Relaxed structures from a DFT study of interstitial C near the interface of Al2O3 on 4H-SiC(0001)

They can include metastable forms and reference structures, such as a clean host or a free molecule. Learned potentials proposed many of the starting structures, and made any amorphous part.

A periodic cell (Al100C151H8O162Si150, charge +2), relaxed in HSE06:
571
Lattice="10.6706 11.0892 0 -11.5242 11.0892 0 0.2194 0.2714 24.2736" pbc="T T T"
C -3.351 11.919 0.114
C -0.762 3.14 0.223
C -3.782 3.788 0.203
C 4.298 4.497 0.19
C -4.626 6.712 0.229
C 0.442 8.256 0.183
C -2.415 8.979 0.24
C -5.526 9.678 0.212
C 7.751 11.939 0.163
C -1.197 14.228 0.229
C -4.205 14.88 0.197
C 3.833 15.587 0.222
C -5.04 17.805 0.209
C 0.021 19.327 0.222
C 0.046 0.162 0.289
C -7.662 7.597 0.343
C 5.566 9.673 0.29
C -8.495 10.548 0.335
C -0.355 11.257 0.324
C -6.346 12.658 0.333
C 4.742 12.655 0.336
C -2.832 20.063 0.284
C 2.23 2.396 0.371
C 1.296 5.3 0.362
C -1.641 6.029 0.416
C 3.451 7.599 0.354
C 2.594 10.525 0.397
C 1.775 13.462 0.407
C 0.854 16.384 0.384
C -2.065 17.121 0.431
Si -2.485 2.573 0.803
Si -6.365 6.247 0.8
Si 4.749 6.247 0.787
Si -4.209 8.456 0.795
Si 6.89 8.457 0.819
Si -5.043 11.398 0.819
Si 6.054 11.405 0.838
Si -2.921 13.651 0.786
Si 5.176 14.407 0.85
Si 0.468 1.896 0.889
Si -3.372 5.494 0.897
Si 1.709 7.069 0.871
Si 0.872 9.934 0.923
Si -10.227 9.962 0.876
Si -2.1 10.734 0.852
Si 9.006 10.746 0.892
Si -5.908 14.409 0.855
Si -3.797 16.586 0.895
Si 1.285 18.15 0.902
Si 2.642 4.113 0.997
Si -1.186 7.748 0.972
Si -7.174 9.276 0.972
Si 3.922 9.267 1.02
Si -8.028 12.227 1.02
Si 3.081 12.217 1.039
Si 0.014 13.004 0.956
Si 2.198 15.195 1.031
Si -1.606 18.833 1.012
Si -0.388 4.793 1.052
Si -0.821 15.883 1.073
C -2.494 2.567 2.731
C -6.361 6.272 2.728
C 4.741 6.27 2.716
C -4.188 8.48 2.715
C 6.913 8.474 2.732
C -2.068 10.713 2.75
C -5.052 11.428 2.734
C -2.923 13.649 2.721
C 0.497 1.853 2.782
C 2.62 4.073 2.844
C -3.366 5.511 2.784
C 1.753 7.016 2.774
C -1.217 7.749 2.829
C -7.202 9.258 2.826
C -10.187 9.971 2.772
C 0.904 9.965 2.799
C 9.02 10.708 2.777
C 6.04 11.435 2.752
C 0.061 12.943 2.82
C -5.916 14.401 2.755
C 5.177 14.403 2.759
C -3.791 16.6 2.782
C 1.328 18.101 2.796
C -0.377 4.787 2.88
C 3.889 9.257 2.862
C -8.046 12.2 2.852
C 3.045 12.203 2.872
C 2.184 15.16 2.871
C -0.807 15.873 2.898
C -1.639 18.834 2.855
Si -1.225 1.347 3.398
Si -2.099 4.276 3.431
Si -5.077 5.036 3.396
Si 3.048 5.802 3.415
Si -2.937 7.24 3.403
Si -5.907 7.99 3.378
Si 5.191 7.987 3.383
Si -8.911 8.738 3.426
Si 2.182 8.731 3.438
Si -0.805 9.477 3.426
Si -3.779 10.201 3.378
Si 7.314 10.203 3.39
Si -6.748 10.96 3.436
Si -9.768 11.692 3.421
Si 1.33 11.688 3.442
Si -1.661 12.431 3.409
Si -4.63 13.156 3.369
Si 6.469 13.163 3.377
Si -7.609 13.928 3.441
Si -2.53 15.361 3.434
Si -5.502 16.125 3.39
Si 2.624 16.892 3.437
Si -3.362 18.327 3.414
Si -1.224 20.572 3.425
Si 0.914 3.556 3.458
Si 0.06 6.52 3.454
Si 4.348 10.964 3.454
Si 3.489 13.929 3.459
Si 0.484 14.649 3.491
Si -0.362 17.608 3.475
C -1.226 1.333 5.295
C 0.914 3.542 5.331
C -2.09 4.275 5.315
C -5.074 5.025 5.294
C 3.044 5.774 5.304
C 0.055 6.501 5.327
C -2.938 7.235 5.296
C -5.915 7.975 5.282
C 5.181 7.974 5.28
C -8.908 8.717 5.314
C 2.18 8.714 5.318
C -0.804 9.464 5.308
C -3.784 10.189 5.277
C 7.309 10.191 5.284
C -6.765 10.941 5.313
C 4.328 10.943 5.327
C -9.763 11.674 5.305
C 1.332 11.672 5.322
C -1.655 12.417 5.303
C -4.638 13.148 5.274
C 6.457 13.152 5.283
C -7.619 13.902 5.318
C 3.477 13.904 5.338
C -2.515 15.361 5.319
C -5.499 16.113 5.284
C 2.621 16.862 5.325
C -0.365 17.589 5.345
C -3.362 18.323 5.3
C -1.223 20.556 5.307
C 0.488 14.63 5.357
Si 0.482 1.814 5.928
Si -2.516 2.552 5.926
Si 2.622 4.043 5.933
Si -0.378 4.77 5.936
Si -3.367 5.511 5.926
Si -6.341 6.256 5.935
Si 4.753 6.253 5.917
Si 1.758 6.988 5.939
Si -1.233 7.733 5.926
Si -4.215 8.466 5.919
Si 6.881 8.467 5.912
Si -7.193 9.208 5.924
Si 3.896 9.206 5.919
Si -10.186 9.947 5.928
Si 0.903 9.943 5.936
Si -2.086 10.688 5.921
Si 9.013 10.693 5.912
Si -5.058 11.422 5.914
Si 6.036 11.426 5.918
Si -8.052 12.169 5.921
Si 3.043 12.171 5.938
Si 0.054 12.899 5.947
Si -2.943 13.638 5.928
Si -5.907 14.387 5.915
Si 5.19 14.39 5.931
Si -3.794 16.6 5.923
Si -1.656 18.826 5.926
Si 2.198 15.133 5.959
Si -0.803 15.86 5.953
Si 1.34 18.082 5.955
C 0.485 1.799 7.807
C 2.62 4.022 7.815
C -0.38 4.754 7.816
C -3.36 5.502 7.81
C 4.751 6.237 7.798
C 1.753 6.962 7.816
C -1.234 7.721 7.802
C -4.221 8.454 7.807
C 6.874 8.457 7.792
C -7.199 9.195 7.816
C 3.885 9.19 7.806
C 0.905 9.922 7.813
C -2.087 10.677 7.804
C 9.01 10.679 7.796
C -5.068 11.405 7.797
C 6.023 11.406 7.799
C -8.055 12.154 7.8
C 3.04 12.156 7.817
C 0.06 12.884 7.826
C -2.946 13.628 7.814
C 8.147 13.628 7.814
C -5.906 14.377 7.799
C 5.189 14.377 7.82
C 2.196 15.113 7.845
C -0.802 15.847 7.832
C -3.787 16.596 7.805
C 4.328 17.328 7.823
C 1.336 18.058 7.837
C -1.659 18.815 7.799
C 0.487 21.015 7.805
Si -0.811 3.021 8.423
Si 1.327 5.235 8.447
Si -1.657 5.999 8.441
Si 6.455 6.733 8.434
Si 3.46 7.455 8.422
Si 0.472 8.192 8.44
Si -2.518 8.946 8.435
Si 8.576 8.949 8.419
Si 5.593 9.676 8.428
Si -8.481 10.43 8.435
Si 2.606 10.43 8.435
Si -0.373 11.149 8.433
Si -3.375 11.896 8.433
Si 7.718 11.897 8.426
Si -6.341 12.646 8.41
Si 4.754 12.646 8.425
Si -9.328 13.382 8.431
Si -1.234 14.111 8.432
Si -4.208 14.881 8.447
Si -7.192 15.599 8.427
Si -2.081 17.093 8.438
Si 0.047 19.29 8.437
Si -0.795 22.244 8.41
Si -4.633 6.726 8.458
Si -5.491 9.682 8.454
Si 1.77 13.383 8.457
Si 6.888 14.881 8.464
Si 3.91 15.6 8.46
Si 0.906 16.33 8.476
Si 3.046 18.557 8.451
C -0.825 2.99 10.299
C 1.321 5.196 10.349
C -1.644 5.997 10.315
C -4.629 6.706 10.343
C 6.452 6.725 10.316
C 3.44 7.425 10.303
C 0.477 8.164 10.331
C -2.523 8.939 10.311
C 8.562 8.942 10.299
C 5.566 9.651 10.323
C -8.485 10.429 10.336
C 2.599 10.425 10.334
C -0.369 11.123 10.314
C -3.392 11.88 10.329
C 7.692 11.871 10.323
C -6.343 12.646 10.279
C 4.754 12.636 10.301
C -9.324 13.371 10.339
C -1.243 14.084 10.306
C -7.19 15.58 10.323
C -2.071 17.096 10.312
C 3.035 18.542 10.341
C 0.044 19.27 10.325
C -0.793 22.219 10.286
C -5.499 9.669 10.364
C 1.779 13.371 10.37
C -4.198 14.889 10.364
C 6.896 14.881 10.388
C 3.915 15.575 10.362
C 0.902 16.298 10.39
Si 0.475 1.77 10.873
Si 2.629 4.001 10.921
Si -0.412 4.721 10.938
Si 4.752 6.225 10.916
Si 1.742 6.91 10.93
Si -1.244 7.716 10.944
Si 3.849 9.138 10.879
Si -7.21 9.175 10.933
Si 0.899 9.88 10.939
Si -2.093 10.652 10.897
Si 9.008 10.659 10.853
Si 5.977 11.364 10.937
Si 3.067 12.142 10.941
Si -8.032 12.154 10.926
Si 0.049 12.854 10.896
Si -2.95 13.599 10.883
Si 8.139 13.59 10.889
Si -5.899 14.356 10.909
Si -0.845 15.814 10.95
Si 4.338 17.318 10.949
Si 1.323 18.033 10.944
Si -1.674 18.816 10.93
Si 0.481 20.988 10.915
Si -3.313 5.536 11.035
Si -4.217 8.421 10.997
Si 6.852 8.443 10.958
Si -5.104 11.402 10.954
Si 5.204 14.338 10.955
Si 2.212 15.09 10.967
Si -3.762 16.641 10.985
H 0.484 1.711 12.352
H 4.719 6.214 12.408
H 0.062 12.807 12.371
H 4.304 17.301 12.441
O -0.529 4.627 12.523
O 3.687 9.157 12.52
O -2.005 10.69 12.534
O 9.115 10.712 12.493
O -1.016 15.706 12.53
O 2.789 3.984 12.601
O 1.816 6.838 12.587
O -1.355 7.857 12.598
O -4.18 8.263 12.594
O 6.876 8.386 12.588
O -7.316 9.275 12.581
O 0.878 9.672 12.585
O 5.774 11.309 12.58
O -5.3 11.504 12.598
O -7.888 12.225 12.604
O 3.242 12.174 12.632
O -3.035 13.512 12.55
O 8.067 13.503 12.556
O -5.905 14.247 12.581
O 5.209 14.164 12.632
O 2.399 15.047 12.649
O -3.64 16.855 12.6
O 1.371 18.031 12.585
O -1.817 18.986 12.601
O 0.442 20.807 12.567
O -3.109 5.67 12.671
Al 4.193 10.686 13.372
Al -3.449 18.455 13.43
Al -2.995 7.37 13.546
Al -6.814 10.844 13.45
Al -7.492 13.932 13.521
Al 1.998 8.412 13.608
Al 3.637 13.828 13.603
Al 1.588 19.542 13.603
Al -1.328 20.534 13.576
Al -1.734 4.032 13.65
Al -0.936 9.356 13.671
Al 9.192 12.124 13.695
Al -4.61 13.336 13.674
Al -2.126 14.997 13.677
Al -1.927 12.026 13.769
Al 6.514 13.316 13.785
Al 2.571 5.344 13.894
Al 2.212 16.336 13.985
O -0.748 2.577 14.167
O -1.152 13.576 14.19
O -0.614 11.012 14.442
O 10.496 11.073 14.386
O 8.479 9.056 14.477
O 2.718 10.045 14.533
O 7.553 11.894 14.456
O -3.779 14.78 14.536
O -3.328 3.645 14.602
O -2.407 8.834 14.605
O -8.37 10.076 14.558
Al 7.001 10.214 14.591
O -3.541 12.047 14.579
O -6.408 12.911 14.595
O 3.948 4.299 14.697
O 2.898 6.995 14.665
O 0.477 8.666 14.724
O 4.828 12.89 14.722
O 2.509 18.014 14.667
O 0.015 19.767 14.669
O 5.2 10.043 14.755
Al 1.119 10.946 14.811
Al -9.969 11.006 14.796
O 1.643 12.656 14.828
O 3.552 15.292 14.768
O 1.283 4.483 14.935
O -9.476 12.711 14.866
O 0.883 15.507 14.962
Al 0.734 2.744 15.062
O -1.34 5.131 15.085
O -5.904 10.367 15.068
Al 0.334 13.762 15.091
O -1.728 16.134 15.067
O -3.442 6.725 15.246
O -3.727 17.863 15.151
Al -3.135 5.027 15.717
Al -4.393 11.103 15.74
Al -3.523 16.134 15.673
Al 0.153 5.412 15.945
Al 3.907 9.434 15.881
Al -0.255 16.468 15.934
Al -7.223 9.504 15.976
Al -2.932 8.305 16.209
Al -6.76 12.373 16.228
Al -3.358 19.368 16.159
Al 2.858 7.042 16.418
O 7.143 9.791 16.373
Al 4.521 12.359 16.358
Al 4.055 15.313 16.445
Al -7.056 15.375 16.371
Al 2.459 18.124 16.413
Al 0.392 8.539 16.541
O -10.409 10.578 16.538
O 0.572 17.882 16.535
Al -0.012 19.616 16.465
O 0.988 6.805 16.582
O 0.694 10.555 16.583
O -0.077 2.295 16.664
O 4.562 7.869 16.72
O -0.432 13.349 16.711
O -5.277 15.385 16.703
O 1.909 19.843 16.721
O -6.542 7.914 16.784
O 2.355 8.757 16.751
O 5.833 15.314 16.761
O -3.73 9.944 16.876
O 3.688 10.913 16.926
O -5.102 12.397 16.862
O -7.529 10.973 16.997
O -1.77 19.542 16.985
O -1.37 8.42 17.117
O -7.452 13.761 17.119
O 3.268 5.415 17.19
O 3.681 13.708 17.208
O 2.856 16.487 17.216
O 6.042 12.322 17.304
O -2.671 16.048 17.32
O -2.287 4.856 17.372
Al 0.419 0.842 17.506
O 0.333 4.627 17.594
Al -0.047 11.866 17.573
O -0.09 15.713 17.589
O -4.244 18.431 17.62
O -3.815 7.351 17.699
Al -4.631 13.976 17.655
Al -1.461 14.547 17.744
Al -1.014 3.447 17.794
Al -9.072 10.284 17.77
Al 2.096 10.269 17.763
Al 6.706 10.694 17.783
Al 6.528 14.037 17.834
O -2.957 13.587 18.022
Al 5.645 7.798 18.101
Al -5.464 7.75 18.181
Al 1.903 5.034 18.318
O 8.166 13.533 18.283
Al 1.47 16.106 18.324
Al -2.944 17.459 18.326
Al -2.509 6.338 18.352
O 1.601 11.946 18.388
O -9.527 11.995 18.361
O 9.929 11.138 18.547
O 0.197 20.047 18.529
O 0.592 8.974 18.599
Al -3.994 10.29 18.641
O -1.323 11.172 18.578
Al -8.205 13.126 18.585
O 8.097 9.457 18.748
O 5.542 9.57 18.675
Al 2.88 13.118 18.676
O -5.543 9.436 18.879
Al -1.558 20.151 18.854
Al -1.213 8.968 18.954
O 2.404 3.47 19.167
O -8.244 9.596 19.192
O 2.892 9.584 19.223
O 1.894 14.532 19.181
O -0.337 2.581 19.287
O -1.293 7.127 19.347
O -0.955 13.744 19.328
O -5.355 14.545 19.32
O -1.813 18.359 19.326
Al -2.321 12.466 19.409
O 5.752 14.596 19.395
O 1.784 6.341 19.514
O 5.254 6.553 19.494
O -2.944 9.262 19.549
O 7.315 11.266 19.509
O -4.14 11.874 19.529
O -6.904 12.206 19.504
Al 9.021 12.409 19.45
O 1.318 17.423 19.509
O -5.888 6.531 19.56
Al 1.775 8.191 19.641
Al -6.793 10.41 19.642
O 4.249 12.251 19.626
Al 1.37 19.259 19.578
Al 4.336 10.427 19.689
O -3.069 5.539 19.804
C 7.784 10.047 19.814
O -3.485 16.644 19.783
Al -5.146 16.229 19.939
Al -4.731 5.186 20.023
Al 1.09 2.855 20.218
Al 0.52 13.974 20.2
Al -5.546 13.132 20.43
Al 5.305 13.414 20.664
O -1.499 20.672 20.767
Al -1.682 6.318 20.916
O -0.977 9.488 20.877
Al -2.146 17.484 20.894
Al 4.284 6.944 21.041
O 0.95 12.453 21.021
O 2.751 7.862 21.113
O -9.888 12.464 21.066
Al 3.828 18.084 21.121
O 2.319 19.019 21.052
O 0.756 4.256 21.198
O -1.894 12.006 21.203
O 9.246 12.072 21.21
O 0.279 15.369 21.216
Al 1.599 5.924 21.408
Al -2.686 9.199 21.364
O 4.37 10.119 21.409
O -6.768 10.168 21.388
Al -0.302 11.093 21.417
Al 1.128 17.025 21.41
Al -0.589 22.212 21.539
O 3.473 5.44 21.582
O 0.018 6.974 21.61
Al 8.424 9.3 21.588
O -7.021 13.665 21.606
O 4.124 14.108 21.617
O -0.453 18.076 21.604
O -2.826 7.428 21.739
O 1.15 9.759 21.711
O -4.238 13.436 21.747
O 6.844 13.42 21.721
O 2.943 16.642 21.671
O -3.318 18.578 21.692
O -4.62 5.189 21.829
O 5.613 7.838 21.82
O -5.457 7.863 21.832
O -5.105 16.223 21.776
O 0.663 20.804 21.769
O -1.793 4.748 21.993
O -3.976 10.324 21.954
O -2.265 15.901 22.005
Al -8.301 9.46 22.174
Al 2.825 9.46 22.172
O 7.117 10.388 22.219
Al -8.457 12.606 22.158
Al -3.274 11.973 22.371
Al 7.869 12.033 22.438
Al -3.402 3.988 22.504
Al -0.056 8.583 22.49
Al -5.516 9.561 22.543
Al -3.838 15.072 22.496
Al -4.707 17.884 22.544
Al -4.253 6.815 22.576
Al 5.543 9.529 22.641
Al 1.69 12.343 22.632
Al -7.491 15.186 22.633
Al -0.454 19.625 22.585
Al -0.197 4.273 22.737
Al 3.462 15.254 22.684
Al -0.675 15.419 22.754
O -1.738 9.3 23.099
O -8.248 11.097 23.127
O -2.132 20.305 23.143
O 0.196 0.596 23.163
O 2.668 2.893 23.191
O 1.232 5.385 23.216
O -7.47 8.325 23.244
O 2.805 11.062 23.191
O 0.071 11.74 23.151
O 2.128 13.95 23.198
O 0.758 16.502 23.239
O 3.716 8.428 23.288
H -6.151 12.915 23.514
H 4.868 12.909 23.519
H -1.38 6.327 23.601
H -1.803 17.434 23.615
